Calculated properties

vdW-DF-C09 predicts that the (11-20) surface of rhombohedral AuCrO2 in #166 (d_slab = 6.1 Å) (remark: doubtful: it includes the strain energy of another functional's geometry) has a surface energy of 1.71 J/m2.
revPBE gives the (11-20) surface of trigonal In2NAs in #156 (d_slab = 3.9 Å) (remark: doubtful: it includes the strain energy of another functional's geometry) a surface energy of 0.19 J/m2.